First-principles data

Compound	Space group	Case	Functional	Remark	Lowest principal value of the migration dipole tensor, P_saddle − ⟨P_ground⟩ with the ground state averaged over its orientations (positive when it dilates the lattice) [eV]	Middle principal value of the elastic dipole difference between the transition state and the orientational average of the ground state, positive for expansion [eV]	Largest principal value of the saddle-point elastic dipole tensor relative to the orientationally averaged ground-state dipole tensor (positive for lattice expansion) [eV]
α-titanium	-	V_Ti-mediated Pd_Ti diffusion, path: the lowest for long-range travel within one plane	RPBE	a rival form or path lies close; the same calculation in PBEsol missed its lab check	-2.1	1.2	4.8
nickel	-	V_Ni-mediated Ga_Ni diffusion, path: the lowest for long-range travel	PBEsol	the same calculation in RPBE missed its lab check	-1.1	-0.1	8.3
rhombohedral lanthanum aluminium oxide	No. 167	interstitial silver diffusion, path: the lowest for long-range travel, charge +1	HSE06	rough, as the host's stress is far from linear; a rival form or path lies close; not checked against measurements	-4.4	9.3	15.1
sphalerite (zinc monosulfide)	-	interstitial platinum diffusion, path: the lowest for long-range travel, charge 0	HSE06	not checked against measurements	-6.1	-2.6	2.9
zinc blende boron monoarsenide	-	interstitial helium diffusion, path: the lowest for long-range travel, charge 0	PBEsol	not checked against measurements	-4.4	5.2	5.2
aluminium arsenide	-	V_Al-mediated Hf_Al diffusion, path: the lowest for long-range travel, charge -2	PBEsol	not checked against measurements	-3.8	2.4	5.3